DFT results

At the transition-state theory on rev-vdW-DF2//r2SCAN+rVV10 (no better than guessing on published processes) level, the initial uptake of bis(cyclopentadienyl)nickel with no inhibitor on clean TiN(100) versus amorphous SiO<sub>2</sub> with a surface OH density of 4.1 per nm² (precursor at 10 Pa) (remark: this method missed its lab check on sticking probabilities; first steps on ideal surfaces, not a film's selectivity; one patch of a glass that a learned potential made; the slab has a lower form; this approach missed its lab check on selectivity; uptake on TiN(100) may be too high) shows a base-10 logarithm of the TiN(100)-to-SiO<sub>2</sub> uptake rate ratio at 150 °C of 7.0, a base-10 logarithm of the TiN(100)-to-SiO<sub>2</sub> uptake rate ratio at 250 °C of 6.4 and a base-10 logarithm of the TiN(100)-to-SiO<sub>2</sub> uptake rate ratio at 350 °C of 6.0.